Simulation summary

Au (Fm-3m), Ir_Au at the (111) CTB, referenced to the corresponding site in the bulk crystal by r2SCAN (VASP) (remark: not checked against measurements) => site energy at 0.0 Å from the fault center (hexagonal stacking) 0.064 eV, E_seg (cubic stacking, 2.4 Å from the fault midplane) 0.043 eV, E_seg (cubic stacking, 4.8 Å from the fault midplane) 0.007 eV